Calculated properties

DFT (r2SCAN) gives Sc4SbS3 (space group P63/mmc) a formation energy of -1.84 eV per atom.
DFT (r2SCAN) predicts that LuZn3GaO6 (space group No. 160) has a formation energy of -2.23 eV per atom.
r²SCANh predicts that LiSO3Cl (space group C2/m) has a formation energy of -1.57 eV per atom.
DFT (r2SCAN) predicts that zinc-blende BePo has a formation energy of -0.14 eV per atom.
r²SCAN+U gives ZnMnSi2O6 (space group C2/c) a formation energy of -2.63 eV per atom.
rev-vdW-DF2 predicts that Ge2Te3 (space group No. 148) has a formation energy of 0.02 eV per atom.
DFT (r2SCAN) predicts that monoclinic Ga2Se3 has a formation energy of -0.70 eV per atom. As measured, Ga2Se3 (phase not stated) has a formation enthalpy of -406 kJ/mol (298 K, emf cell).
DFT (r2SCAN) predicts that Pd2InTe (space group No. 187) has a formation energy of -0.46 eV per atom.
DFT (r2SCAN) gives Mg3Ag (space group No. 194) a formation energy of -0.11 eV per atom.
r²SCAN+rVV10 gives α-Tl2Te2O5 a formation energy of -1.07 eV per atom.
DFT (r2SCAN) predicts that YCr(BO3)2 (space group No. 148) has a formation energy of -2.94 eV per atom.
hybrid DFT (HSE06) gives luzonite Ga0.75Al0.25As (space group No. 215) a formation energy of -0.49 eV per atom.
r²SCAN+rVV10 gives Sr3(BO3)As (space group No. 194) a formation energy of -2.64 eV per atom.
DFT-LDA gives InAsS (space group Pnma) a formation energy of -0.32 eV per atom.
r²SCAN+rVV10 gives Zn2PN3 (space group Cmc21) a formation energy of -0.60 eV per atom.
DFT (r2SCAN) predicts that BaPd2Cd9 (space group No. 141) has a formation energy of -0.34 eV per atom.